DFT results

At the r2SCAN on r2SCAN+rVV10 geometries level, an O atom (in CHO2; bonded to C, and to Ru of the surface) of reacted HCOOH (split into CHO2 (on Ru) and H (on Ru)) on clean (0001) surface of ruthenium (areal coverage of 0.99 per square nanometer) (remark: other products may be lower) shows a Bader charge of O (ground state) of -1.16 e, a Bader charge of O (with the core hole, counting its charge) of -0.76 e and an adsorbate's gain of Bader electrons with the core hole (which overstates the charge transfer) of 0.70.
At the ωB97M-V with measured sublimation enthalpies level, the reaction 2 MoO2Cl2(g) + SiH(CH3)3(g) → Mo(s) + MoOCl2(g) + SiCl2(g) + 3 CO(g) + 5 H2(g) (remark: this method missed its lab check) shows a reaction enthalpy at 298 K of 5.58 eV.
At the HSE06//r2SCAN+rVV10 level, hydroxylated monoclinic HfO2 (001) slab, 7.6 bridging OH per nm², 5.7 OH per nm² replaced by Cl (A = 1.05 nm² per surface cell) shows a shift of the vacuum level from the unmodified surface (against the potential deep in the slab) of 1.45 eV.
At the r2SCAN + T-matrix and Boltzmann transport level, substitutional antimony on the boron site in zinc-blende boron arsenide (q = +1, 1 unpaired spin, without phonon-carrier scattering) (remark: this method missed its lab check on dopants that give free carriers; leaves out scattering by the defect's spin or reorientation) shows a lattice thermal conductivity at 300 K (1e17 defects/cm³) of 1420 W/(m K), a lattice thermal conductivity at 300 K (1e18 defects/cm³) of 1180 W/(m K), a lattice thermal conductivity at 300 K (1e19 defects/cm³) of 496 W/(m K) and a lattice thermal conductivity at 300 K (1e20 defects/cm³) of 110 W/(m K).
According to DFT (r2SCAN), an O atom (bonded to 2 In and 2 Zn; 3.76 Å from the defect) at an O vacancy (charge 0; the missing O was bonded to 1 In and 3 Zn; nearest metals In at 1.5 Å, Zn at 1.7 Å, Zn at 2.4 Å, Zn at 2.4 Å and In at 3.4 Å) in amorphous In-Zn oxide (In:Zn = 1:1) (remark: such values missed their lab check; a learned potential made the glass) has a quadrupole coupling C_Q of ¹⁷O of 3.36 MHz and a field-gradient asymmetry η of 0.64.
At the B2GP-PLYP-D3(BJ)//ωB97X-D3(BJ) level, the gas-phase dissociative ionization e⁻ + Sn(hmds) → Sn⁺ + hmds + 2 e⁻ (hmds: bis(trimethylsilyl)amido) (remark: not checked against measurements) shows a thermochemical threshold energy at 0 K of 10.50 eV.
According to r2SCAN molecular dynamics, a recoiling Si atom in Si in Fd-3m (bonded to 4 Si, 144-atom cell at 0 K, kicked along [1 0.31 -0.38], 56° from pointing at a bonded neighbour, on a line that passes 0.2 Å from the Si atom 4.5 Å ahead, one trajectory after a recoil of 17.2 eV) has a distance of the struck atom from its site (at 38.88 fs) of 3.03 Å, a distance of the struck atom from its site (at 55.01 fs) of 3.14 Å and a distance of the struck atom from its site (at 84.07 fs) of 3.30 Å.
At the DFT (r2SCAN) level, an interstitial O2 molecule in a-InGaZnO of composition In:Ga:Zn = 1:3:2 (cavity-adjacent position occupied in the 0 charge state by spin-triplet O2, both O atoms uncoordinated by metal) (remark: a learned potential made the glass; not checked against measurements, and a related check on crystals missed; one site in one model) shows a transition level below conduction band (0/-2) of 0.22 eV, a transition level below conduction band (0/-1) of 0.35 eV and a transition level below conduction band (-1/-2) of 0.09 eV.